Hf2MnRh in P4/mmm / DFT (LDA) / density of states within about 0.2 eV of the Fermi level 0.326 states/eV per atom / mean Fermi velocity 3.792 10⁵ m/s
Hg5S2Se3 in R3m / DFT-PBEsol / elastic constant C44 12.72 GPa / Poisson's ratio (Hill average) 0.376 / longitudinal speed of sound in a polycrystal 3.063 km/s / transverse speed of sound in a polycrystal 1.366 km/s / elastic Debye temperature 152.2 K